Computed values

At the PBEsol ΔSCF on r²SCAN geometries level, a Hf atom (bonded to 5 O at 2.06 to 2.28 Å, 1 F at 2.10 Å and 1 N at 2.45 Å; bonded to the added F; 2.6 Å into the monoclinic HfO2(010) from the electrode's outer plane) at F on O's site (2.1 Å into the monoclinic HfO2(010) from the electrode's outer plane) in a stack of (010)-oriented monoclinic HfO₂ between two (001)-oriented TiN electrodes (remark: atoms' shifts narrowly missed their lab check; one small model of the interface; the stack has a lower, rebuilt form; includes a wider rearrangement of the stack; atoms move off their sites; a final state screened by an electron from the metal, up to 1 eV under the poorly screened one; the oxide's binding energies are probably too high) shows a difference of the Hf 4f binding energy from that of gaseous HfF4 (the solid's counted from the Fermi level, and the gas's from the vacuum level) of -8.11 eV.